At the DFT-LDA level, the Ti2Si (10-10) surface (space group P-62m, hexagonal) (5.9 Å thick film) shows a density of states within about 0.2 eV of the Fermi level of 1.679 states/eV per atom.

According to SG4, PbGeTe6 (space group P4/mmm) has a density of states within about 0.4 eV of the Fermi level of 0.429 states/eV per atom and an energy of mixing from PbTe3 and GeTe3 in the P4/mmm structure of 15.89 meV/atom.

According to DSH, a Sn dopant on a P site (SnP) in PH4I (space group P4/nmm, tetragonal) (1/8 substitution) has a calculated widest gap near the Fermi level of 4.920 eV, a calculated gap between filled and empty levels of 0.000 eV, a net spin moment of the cell of 1 μB and a largest spin moment on one atom of 0.094 μB.

At the DFT (r2SCAN) level, the TlHfSe2Cl (010) surface (space group P21/m, monoclinic) (11.3 Å thick film) shows a calculated band gap of 1.94 eV.

According to DFT (PBEsol), a neutral Si vacancy (5-fold site) in CaNiSi3 (space group I4mm) (25-atom cell, from the pure elements) has a formation energy of 1.46 eV.

At the hybrid DFT (HSE06) level, a Lu dopant on an Y site (LuY) in YTaN2 (space group R-3m, rhombohedral) (1/7 substitution) shows a substitution energy of -0.01 eV.

According to DFT (PBEsol), Sr2HgAsSb (space group Cmc21, orthorhombic) has a lowest optical phonon at the zone centre (negative if imaginary) of 42.78 cm⁻¹.

According to DFT-LDA, the LaPt2ZnSi (100) surface (space group P4/nmm, tetragonal) (8.4 Å thick film) has a work function of 3.93 eV.